Compound & Space group & Theory & Result \\
\hline
CaCuMnTe3 & P2_1/m & r2SCAN+rVV10 & mean net atomic charge of Ca from Bader analysis 1.45 e; mean net atomic charge of Cu from Bader analysis 0.11 e; mean net atomic charge of Mn from Bader analysis 0.99 e; mean net atomic charge of Te from Bader analysis -0.85 e \\
CaPtBi & Pnma & DFT-r2SCAN & mean net atomic charge of Ca from Bader analysis 1.42 e; mean net atomic charge of Pt from Bader analysis -1.35 e; mean net atomic charge of Bi from Bader analysis -0.07 e \\
Ta2Mn5AlB2 & P4/mbm & DFT-r2SCAN & mean net atomic charge of Ta from Bader analysis 1.12 e; mean net atomic charge of Mn from Bader analysis -0.20 e; mean net atomic charge of Al from Bader analysis 0.99 e; mean net atomic charge of B from Bader analysis -1.12 e \\
PdSeBr2 & P-1 & r2SCAN+rVV10 & mean net atomic charge of Pd from Bader analysis 0.33 e; mean net atomic charge of Se from Bader analysis 0.20 e; mean net atomic charge of Br from Bader analysis -0.26 e \\
Ba2Pd6SnSi & C2/m & DFT-r2SCAN & mean net atomic charge of Ba from Bader analysis 1.34 e; mean net atomic charge of Pd from Bader analysis -0.60 e; mean net atomic charge of Sn from Bader analysis 0.23 e; mean net atomic charge of Si from Bader analysis 0.69 e \\
dicesium lithium chromicyanide (Cs2LiCr(CN)6) & P2_1/c & DFT-r2SCAN & mean net atomic charge of Cs from Bader analysis 0.92 e; mean net atomic charge of Li from Bader analysis 0.92 e; mean net atomic charge of Cr from Bader analysis 1.65 e; mean net atomic charge of C from Bader analysis 0.71 e; mean net atomic charge of N from Bader analysis -1.44 e \\
CoRh2TeO8 & Cmmm & r2SCAN+U & mean net atomic charge of Co from Bader analysis 1.62 e; mean net atomic charge of Rh from Bader analysis 1.65 e; mean net atomic charge of Te from Bader analysis 3.38 e; mean net atomic charge of O from Bader analysis -1.04 e \\
Zr2Pt5Si3 & Cmc2_1 & DFT-r2SCAN & mean net atomic charge of Zr from Bader analysis 1.82 e; mean net atomic charge of Pt from Bader analysis -1.32 e; mean net atomic charge of Si from Bader analysis 0.98 e \\
NaTl3U2Te6 & C2/m & r2SCAN+rVV10 & mean net atomic charge of Na from Bader analysis 0.85 e; mean net atomic charge of Tl from Bader analysis 0.48 e; mean net atomic charge of U from Bader analysis 1.73 e; mean net atomic charge of Te from Bader analysis -0.96 e \\
CaScFe2Si2C & Cm & DFT-r2SCAN & mean net atomic charge of Ca from Bader analysis 1.36 e; mean net atomic charge of Sc from Bader analysis 1.65 e; mean net atomic charge of Fe from Bader analysis -0.22 e; mean net atomic charge of Si from Bader analysis -0.59 e; mean net atomic charge of C from Bader analysis -1.39 e \\
Mn4Pd5Pt & C2/m & DFT-r2SCAN & mean net atomic charge of Mn from Bader analysis 0.88 e; mean net atomic charge of Pd from Bader analysis -0.53 e; mean net atomic charge of Pt from Bader analysis -0.89 e \\
CaY8 & I4/mmm & DFT-r2SCAN & mean net atomic charge of Ca from Bader analysis 1.12 e; mean net atomic charge of Y from Bader analysis -0.05 e \\